{"compound": "reduced-density amorphous InGaZnO4 (ρ = 5.24 g cm⁻³)", "system": "Ga atom (bonded to 4 O; 3.49 Å from the defect) at an O vacancy holding two H (charge 0; as two H on metals; the missing O was bonded to 1 In, 1 Ga and 1 Zn; nearest metals Ga at 1.7 Å, Zn at 2.0 Å, In at 2.6 Å, Zn at 3.0 Å and In at 3.6 Å)", "method": "HSE06 on r2SCAN geometries", "remark": "such values missed their lab check; a learned potential made the glass; includes a lasting rearrangement of the glass", "gallium-71 quadrupolar coupling C_Q [MHz]": 6.9}
{"compound": "the reaction Mo((CH3)3CN)2(N(CH3)2)2* → Mo((CH3)3CN)2(N(CH3)2)* + N(CH3)2* on Mo(110) precovered with 4.6 CO per nm²", "system": "1.75 nm² cell", "method": "harmonic transition-state theory on optB88-vdW//rev-vdW-DF2", "remark": "the same calculation in rev-vdW-DF2 missed its lab check on clean surfaces' barriers; any barrier to entering the layer is left out; may be too fast, as any rise to the separated fragments isn't counted", "base-10 logarithm of the reaction probability per incident gas molecule at 300 °C, if not blocked by the layer": 0.0}
{"compound": "CH3I surface species on NiSi(010) with Ni and Si in the outermost layer (axis lengths b < a < c)", "method": "rev-vdW-DF2", "ΔZPVE on adsorption [eV]": 0.01, "net QTAIM charge on the adsorbate [e]": 0.08, "adsorbate-induced work function change, one adsorbate per 1.16 nm² [eV]": -0.67, "highest harmonic vibrational frequency of the adsorbate [1/cm]": 3106}
{"compound": "one Zr atom on free-standing monolayer 1H-MoS2 with Re in place of one Mo", "method": "HSE06+rVV10 on r2SCAN+rVV10 geometries", "remark": "not checked against measurements", "penetration barrier through the sheet from the landing site [eV]": 1.47}
{"compound": "TiN(100) (clean surface)", "system": "C atom (in C6H5CoO; bonded to O and Co, and to Ti of the surface) of the adsorbed product of the step CoCp(CO)2 → Co(C5H5)(CO)* + CO*, at a coverage of 0.86/nm²", "method": "r2SCAN ΔSCF on r2SCAN+rVV10 geometries", "remark": "not checked against measurements; the product may have lower forms", "vacuum-referenced C 1s binding-energy shift ΔEb (adsorbate-free work function φ added) from C attached to O and Co in gaseous (η⁵-C₅H₅)Co(CO)₂ [eV]": -4.66, "initial-state part of the C 1s shift (relative to C bonded to O and Co in gaseous CoCp(CO)2, after adding the adsorbate-free surface's work function) [eV]": -1.72, "final-state (screening) part of the C 1s shift (relative to C bonded to O and Co in gaseous CoCp(CO)2, after adding the adsorbate-free surface's work function) [eV]": -2.94}
{"compound": "H-terminated Ge(110) (one H per surface Ge atom)", "system": "etch step (*Ge)(*GeH)2GeI + HI(g) → (*GeH)2GeI2 + *GeH (HI breaking the Ge-Ge back bond), A_cell = 1.36 nm²", "method": "transition-state theory on rev-vdW-DF2//r2SCAN+rVV10", "remark": "r2SCAN+rVV10 missed its lab check on barriers; other bonds change too", "log10(r/s⁻¹) for barrier crossing per vacant site from the gas at 1 Torr and 25 °C": -21.0, "log10(r/s⁻¹) for barrier crossing per vacant site from the gas at 1 Torr and 250 °C": -10.6, "log10(r/s⁻¹) for barrier crossing per vacant site from the gas at 1 Torr and 600 °C": -4.8, "decadic logarithm of the barrier-crossing rate constant in s⁻¹ from the adsorbed state at 25 °C": -15.0, "decadic logarithm of the barrier-crossing rate constant in s⁻¹ from the adsorbed state at 250 °C": -3.3}
{"compound": "aluminum antimonide (AlSb)", "space_group": "No. 216", "system": "gold on the aluminum sublattice at the Al-core 90° Shockley partial dislocation, Burgers vector 1/6⟨112⟩, line along ⟨110⟩, glide plane (111), core structure: glide set, with the double-period reconstruction, one defect per 17.5 Å of line", "method": "r2SCAN", "remark": "not checked against measurements", "(+1/0) transition level above the bulk valence band maximum for the defect in bulk material [eV]": 0.03, "(0/-1) transition level above the bulk valence band maximum for the defect in bulk material [eV]": 0.32, "(-1/-2) transition level above the bulk valence band maximum for the defect in bulk material [eV]": 0.65}
{"compound": "amorphous InGaO_x (In/Ga = 1/1)", "system": "O atom (bonded to 2 In and 1 Ga; 3.07 Å from the defect) at interstitial H (charge +1; as a hydroxyl; nearest metals Ga at 2.4 Å, In at 2.6 Å, In at 2.6 Å, In at 2.7 Å and In at 2.9 Å)", "method": "LAK on r2SCAN geometries", "remark": "such values missed their lab check; a learned potential made the glass", "¹⁷O NMR quadrupolar coupling parameter C_Q [MHz]": 5.35}